| compound | space group | case | functional | remark | result |
|---|---|---|---|---|---|
| ZnO (P63mc) with Pb on 1.39% of the Zn sites (5.9×10²⁰ cm⁻³) | - | periodic array of neutral dopants, at the undoped r2SCAN lattice, no spin-orbit coupling | r²SCAN | not checked against measurements | shift of the valence band edge on doping (aligned at the host's cores) 0.005 eV; spectral weight kept by the valence band edge 97 %; share of the valence band edge on Pb 0.0 % |
| beta-gallium sesquioxide | C2/m | Hf_Ga–Li_Ga complex, charge +1, spin 1, on the Ga site with 4 O at a mean 1.84 Å and the Ga site with 6 O at a mean 2.00 Å, about C1 symmetry, nucleus: Ga with 4 O at 1.82 to 1.89 Å, 3.55 Å from the atom with the most spin | r²SCAN on HSE06 geometries | the sign means little, as η is near 1 | quadrupole coupling eQVzz/h of ⁶⁹Ga -21.6 MHz |
| reaction Ir(CH2CHCHCH2)(Cp)* → Ir(CH2CHCHCH2)* + (Cp)* on Ir(111) precovered with 5.6 NH per nm² | - | surface cell area 1.61 nm² | rev-vdW-DF2 | this method missed its lab check on clean surfaces' barriers; the layer has a lower arrangement that the search missed; counts from the reactant's rearranged layer; the top may be too high, as its layer is in a higher form than the reactant's; the search may have missed a lower arrangement of the layer; DFT didn't follow the whole path; it binds differently on the clean surface; the clean surface's value is doubtful | energy of the transition state less that on the clean surface, both relative to the gas 1.77 eV |
| hydroxyl-terminated wurtzite ZnO(0001) with bridging OH at a surface density of 5.6 nm⁻² | - | Si atom (in SiH3; bonded to 3 H, and to O of the surface) of reacted SiH4 (split into SiH3 (on O) and H (on Zn)), surface coverage 0.92 nm⁻² | HSE06 ΔSCF on r²SCAN+rVV10 geometries | its lab check passed, but had no case like this; the slab has an unscreened polarization field; the slab's own field lowers the top's lines by roughly 0.2 eV against the substrate's; other products may be lower | core-level Si 2p3/2 binding energy (from the vacuum level of the adsorbate-free surface, calibrated to one measured line) 103.86 eV |